First-principles data

Formula, Symmetry, Method, Compression modulus [GPa]
Pt2SbTe3, C2/m, r²SCAN, 50
tetragonal MgBeTe₂, I4̄2d, r2SCAN+rVV10, 48